Task: estimate the r2SCAN molecular dynamics result for the recoil ejection of Br from the surface of Br-modified Cu(110) (1.4 Br nm⁻² added to the bare surface) (outermost Br atom with 2 Br-Cu bonds to the surface, 3.864 eV recoil along the outward surface normal, 0.72 nm² cell, 0 K, single trajectory).
Answer: pull-back force on Br at 17.26 fs 1.77 eV/Å, pull-back force on Br at 37.84 fs 1.68 eV/Å, pull-back force on Br at 62.62 fs 1.25 eV/Å, pull-back force on Br at 87.49 fs 0.77 eV/Å and pull-back force on Br at 122.26 fs 0.44 eV/Å